Within DFT (PBE), the (001) face of Hf1 N3 Zr2 (I4/mmm) (film thickness 6.9 Å) is found to have a mean distance to the nearest neighbour of 2.226 Å, a distance between the film's outermost nuclei of 4.706 Å and a shortest distance between two atoms of 2.159 Å.

Within r2SCAN+rVV10, Al2 Co3 Fe1 (P-3m1) (remark: doubtful: it includes the strain energy of another functional's geometry) is found to have an energy of formation of -0.44 eV/atom.

A two-dimensional crystal of H1 Li1 O1 (P4/nmm) (2-layer slab) was studied in r2SCAN+D3(BJ), where its electron affinity equals 0.64 eV.

The (11-20) face of Ge1 Se1 Sn1 Te1 (R3m) (film thickness 8.3 Å) was studied in DFT (PBE), where its ionization energy equals 4.61 eV.

The (0001) face of α-La (film thickness 15.2 Å) was studied in revPBE (remark: doubtful: it includes the strain energy of another functional's geometry), where its surface energy equals 0.63 J/m2.

Within SevenNet-l3i5 (machine-learned potential), Se(F) in rock-salt LiF (sublattice concentration 1/16) (remark: doubtful) is found to have a substitution energy of 6.86 eV.

Within HSE06+D3(BJ), ordered In0.5Ga0.5As (P1) is found to have a theoretical widest gap near the Fermi level of 0.558 eV and a theoretical gap between filled and empty levels of 0.558 eV. Experimentally, In0.5Ga0.5As (alloy) has a band gap of 0.8 eV (polycrystal, 100 K, direct, n = 5e16 to 2.5e18 cm-3, photoconductivity).

Within HSE06@PBE, the (11-20) surface of ferroelectric LiNbO3 (R3c) (5.2 Å film) is found to have an electron affinity of 2.07 eV. When LiNbO3 (R3c) is measured, the electron affinity is 1.5 eV.

Within DFT (PBE), the (001) face of CsGaS2-mC16 (film thickness 8.3 Å) is found to have an electron affinity of 2.66 eV.

A slab model of the (111) surface of Li1 Zn1 (about 14 Å thick, with cadmium in place of the outermost zinc) was studied in DFT (PBE), where its work function equals 3.82 eV.

V(Si)^0 (site 1 of 4) in C5 Si4 Ti1 (R3m) (40-atom simulation cell) was studied in GFN1-xTB (tight binding), where its theoretical widest gap near the Fermi level equals 0.350 eV and its theoretical gap between filled and empty levels equals 0.350 eV.

As1 Ga2 In1 Sb2 (P3m1) was studied in DFT (PBE), where its volume equals 30.0 Å³/atom.

Within rSCAN, YScB4 (Pmmm) is found to have a density of states within about 0.4 eV of the Fermi level of 0.286 states/eV per atom.

Within DFT (PBE), the (10-10) surface of W2Mo (P-3m1) (3.8 Å film) is found to have a density of states within about 0.2 eV of the Fermi level of 0.990 states/eV per atom.

N(O) (next to 1 Cd, 3 Mg and 2 Zn) in Cd1 Mg2 O4 Zn1 (C2/m) (x_N = 25%) was studied in HSEsol (remark: doubtful: the moment doesn't fit the electron count, so bands are partly filled on this k-mesh), where its theoretical widest gap near the Fermi level equals 2.005 eV, its theoretical gap between filled and empty levels equals 0.000 eV, its net spin moment of the cell equals 0.600 μB and its largest spin moment on one atom equals 0.302 μB.

Within revPBE, Al3 As2 In1 Sb2 (Cmm2) (remark: doubtful: it includes the strain energy of another functional's geometry) is found to have an energy of mixing from Al3InSb4 and Al3InAs4 in the P-43m structure of 30.54 meV/atom.